Simulation summary

formula	space group	system	theory	remark	ionization potential [eV]
ScAlO3 (scandium aluminate)	P21/m	(010) surface, 9.7-Å-thick slab	HSE12s	-	6.56
RaFAt(101)	P4/nmm	8.3-Å-thick slab	r2SCAN	-	4.26
RbSr2TaO5(100)	Immm	8.0-Å-thick slab	r2SCAN	-	3.72
Rb2OsO4	I-42m	(101) surface, 10.2 Å film	r2SCAN	-	4.57
SrZnCl4(001)	I41/a	14.3-Å-thick slab	optB86b-vdW	-	7.70
Ta2RuNiSi2(11-20)	R3m	8.1-Å-thick slab	r2SCAN	-	4.38
NaCrSe2(11-20)	R3m	7.4-Å-thick slab	HSE03	-	4.98
PbGe2Br6	C2/m	2D form, 3 monolayers	rVV10	-	6.73
BaCoTe2O8(100)	C2/m	8.5-Å-thick slab	HSE06	-	7.15
Ba4PbAt4	-	film with its surfaces parallel to the (001) planes, thickness ≈ 11 Å, indices referred to the ordered cell, Br substituted for the outermost At	r2SCAN	-	2.83
TiSn4S9Se	Cm	sheet, 1 layer	HSE06+D3(BJ)	-	6.71
CaO2 (calcium peroxide)	C2/c	(010) surface, 5.3-Å-thick slab	r2SCAN	-	3.18
AgP2VS6	-	antimony substitutional on phosphorus (Sb_P) in a sheet, sublattice concentration 1/4	N12-SX	not the ground state; doubtful	6.69
Na2AgCl3	Immm	(010) surface, 11.1 Å film	PBEsol	-	5.47
InGaTe2	-	Ni substituting for In in a sheet, 1 in 9	HSE06	doubtful	5.41
GaAl2As3(100)	Pmn21	8.0-Å-thick slab	r2SCAN	-	5.52